When BeO (P63mc) is measured, the static permittivity is 6.5 (ceramic, at 1 MHz). BeO (P4$_2$/mnm) was studied in r²SCAN, where its static relative permittivity equals 6.8.
MoTi$_3$Y$_2$O$_{12}$ (P2$_1$) was studied in r²SCAN, where its static relative permittivity equals 58.9.
Within r²SCAN+rVV10, SnB$_2$O$_3$F$_2$ (P31m) is found to have a static relative permittivity of 11.4.
Mo$_3$Li$_3$Na$_4$O$_{12}$Cl (P-43n) was studied in r²SCAN, where its static relative permittivity equals 4.5.